{"compound": "La1 Se3 V1", "space_group": "Pnma, no. 62", "method": "r2SCAN shifted to the HSE06 gap", "refractive index at long wavelengths": 3.46, "electronic permittivity": 12.0, "refractive index at 589 nm": 3.51, "birefringence at long wavelengths": 0.210, "birefringence at 589 nm": 0.391, "onset of direct absorption at 1 per μm [eV]": 0.85}